Calculated properties

crystal, space group, case, theory, result
BaRh2Ga, R-3m, -, PBEsol, product of resistivity and electron mean free path in the ab plane 11.79 10⁻¹⁶ Ω m²; ρ0λ along c 57.55 10⁻¹⁶ Ω m²; ν (Hill average) 0.339
hafnium niobium phosphide (HfNbP₂), R3m, -, optB88-vdW, product of resistivity and electron mean free path in the ab plane 14.36 10⁻¹⁶ Ω m²; ρ0λ along c 11.11 10⁻¹⁶ Ω m²
intermetallic SrZrAu₂, P4/mmm, -, r2SCAN, product of resistivity and electron mean free path in the ab plane 10.43 10⁻¹⁶ Ω m²; ρ0λ along c 47.11 10⁻¹⁶ Ω m²
zirconium phosphide (ZrP), R3m, -, PBEsol, product of resistivity and electron mean free path in the ab plane 34.89 10⁻¹⁶ Ω m²; ρ0λ along c 78.34 10⁻¹⁶ Ω m²
In2SnSb, R3m, -, r2SCAN, product of resistivity and electron mean free path in the ab plane 18.99 10⁻¹⁶ Ω m²; ρ0λ along c 8.137 10⁻¹⁶ Ω m²
fluorite-type CoSi₂, -, "+2% biaxial strain in the (111) plane, other dimensions held", PBEsol, product of resistivity and electron mean free path in the ab plane 9.525 10⁻¹⁶ Ω m²; ρ0λ along c 9.385 10⁻¹⁶ Ω m²; elastic strain energy 13.74 meV per atom; average in-plane stress (tensile positive) 8.343 GPa
intermetallic ZrHfMo, I4mm, -, r2SCAN, product of resistivity and electron mean free path in the ab plane 6.548 10⁻¹⁶ Ω m²; ρ0λ along c 10.41 10⁻¹⁶ Ω m²
hafnium zirconium carbide (HfZrC), P3m1, -, r2SCAN, product of resistivity and electron mean free path in the ab plane 13.00 10⁻¹⁶ Ω m²; ρ0λ along c 31.72 10⁻¹⁶ Ω m²
hafnium carbide (Hf₂C), R-3m, -, PBEsol, product of resistivity and electron mean free path in the ab plane 12.53 10⁻¹⁶ Ω m²; ρ0λ along c 16.69 10⁻¹⁶ Ω m²
scandium aluminum silicide (ScAl₂Si), I4/mmm, -, r2SCAN, product of resistivity and electron mean free path in the ab plane 13.94 10⁻¹⁶ Ω m²; ρ0λ along c 13.64 10⁻¹⁶ Ω m²
intermetallic TaAu, P4/mmm, -, PBEsol, product of resistivity and electron mean free path in the ab plane 6.020 10⁻¹⁶ Ω m²; ρ0λ along c 14.26 10⁻¹⁶ Ω m²
MoIr2Si2, P-3m1, -, PBEsol, product of resistivity and electron mean free path in the ab plane 7.832 10⁻¹⁶ Ω m²; ρ0λ along c 10.60 10⁻¹⁶ Ω m²; ν (Hill average) 0.364; longitudinal wave velocity of the polycrystalline aggregate 5.188 km s⁻¹; shear sound speed (polycrystalline) 2.396 km s⁻¹; Debye temperature derived from elastic moduli 329.0 K
intermetallic ZrPtIn, P6₃/mmc, -, PBEsol, product of resistivity and electron mean free path in the ab plane 18.97 10⁻¹⁶ Ω m²; ρ0λ along c 9.529 10⁻¹⁶ Ω m²; ν (Hill average) 0.374; longitudinal wave velocity of the polycrystalline aggregate 4.171 km s⁻¹; shear sound speed (polycrystalline) 1.870 km s⁻¹; Debye temperature derived from elastic moduli 235.5 K
lanthanum palladium nickel phosphide (LaPdNiP₂), I-4m2, -, PBEsol, product of resistivity and electron mean free path in the ab plane 18.25 10⁻¹⁶ Ω m²; ρ0λ along c 13.13 10⁻¹⁶ Ω m²; ν (Hill average) 0.294; longitudinal wave velocity of the polycrystalline aggregate 5.545 km s⁻¹; shear sound speed (polycrystalline) 2.997 km s⁻¹; Debye temperature derived from elastic moduli 394.9 K
nickel antimonide (Ni₃Sb), I4/mmm, -, r2SCAN, product of resistivity and electron mean free path in the ab plane 8.717 10⁻¹⁶ Ω m²; ρ0λ along c 6.647 10⁻¹⁶ Ω m²
intermetallic SrAg₂Au, R3m, -, r2SCAN, product of resistivity and electron mean free path in the ab plane 15.22 10⁻¹⁶ Ω m²; ρ0λ along c 28.45 10⁻¹⁶ Ω m²
PdAg, P-6m2, -, BEEF-vdW, product of resistivity and electron mean free path in the ab plane 8.642 10⁻¹⁶ Ω m²; ρ0λ along c 13.88 10⁻¹⁶ Ω m²; E − E(CuPt-type) 8.07 meV per atom
intermetallic ScIrPtSn, I-4m2, -, r2SCAN, product of resistivity and electron mean free path in the ab plane 78.81 10⁻¹⁶ Ω m²; ρ0λ along c 37.25 10⁻¹⁶ Ω m²
intermetallic NbRhPtAg, I-4m2, -, r2SCAN, product of resistivity and electron mean free path in the ab plane 14.87 10⁻¹⁶ Ω m²; ρ0λ along c 9.019 10⁻¹⁶ Ω m²
intermetallic HfPt₂In, P4/mmm, -, r2SCAN, product of resistivity and electron mean free path in the ab plane 12.96 10⁻¹⁶ Ω m²; ρ0λ along c 13.20 10⁻¹⁶ Ω m²
Heusler ScPd₂Sn, Fm-3m, +2% uniaxial strain along [001], r2SCAN, product of resistivity and electron mean free path in the ab plane 14.39 10⁻¹⁶ Ω m²; ρ0λ along c 13.65 10⁻¹⁶ Ω m²; elastic strain energy 0.884 meV per atom; uniaxial stress σ (positive in tension) 0.798 GPa
ordered ScTe₀.₅Se₀.₅, P-6m2, +4.5% uniaxial strain along [0001], r2SCAN, product of resistivity and electron mean free path in the ab plane 22.59 10⁻¹⁶ Ω m²; ρ0λ along c 16.18 10⁻¹⁶ Ω m²; elastic strain energy 12.41 meV per atom; uniaxial stress σ (positive in tension) 3.747 GPa
tantalum hafnium vanadium nitride (TaHfVN₃), P-6, -, PBEsol, product of resistivity and electron mean free path in the ab plane 25.64 10⁻¹⁶ Ω m²; ρ0λ along c 13.30 10⁻¹⁶ Ω m²; ν (Hill average) 0.264; longitudinal wave velocity of the polycrystalline aggregate 6.483 km s⁻¹; shear sound speed (polycrystalline) 3.672 km s⁻¹; Debye temperature derived from elastic moduli 550.2 K
intermetallic MgY₂Au, P4/mmm, -, r2SCAN, product of resistivity and electron mean free path in the ab plane 12.30 10⁻¹⁶ Ω m²; ρ0λ along c 20.08 10⁻¹⁶ Ω m²